According to transition-state theory on r2SCAN+rVV10 (no better than guessing on published processes), the initial uptake of (1-ethyl-1,4-cyclohexadiene)(ethylbenzene)ruthenium after the inhibitor 3-hexyne (100 Pa; a full layer wherever it stays) on uncovered TiN(100) vs. amorphous Si$_3$N$_4$ functionalized with NH$_2$ at 4.3/nm² and NH at 4.3/nm² (precursor pressure of 10 Pa) (remark: this method missed its lab check on sticking probabilities; first steps on ideal surfaces, not a film's selectivity; one patch of a glass that a learned potential made; the limits are for a further step that takes 1 s or no time; the slab has a lower form; this approach missed its lab check on selectivity; uptake on Si3N4 is rough; uptake on TiN(100) may be too low) has a lower end of the estimated range of log10 of the TiN(100) versus Si$_3$N$_4$ uptake-rate ratio at 150 °C of -28.0 and an upper bound of the log10 uptake-rate ratio of TiN(100) to Si$_3$N$_4$ at 150 °C of -25.8.